Calculated properties

Pt5Au (Cmmm, #65) was studied in EAM (force field), where its V/N equals 15.4 Å^3/atom. Within r²SCAN, Sc4Ir3Pd (Cmmm) is found to have a V/N of 17.0 Å^3/atom.